C₆H₄BrNO₂Pb in C2/c, monoclinic
functional: r2SCAN+rVV10
elastic constant (C46): -9.9 GPa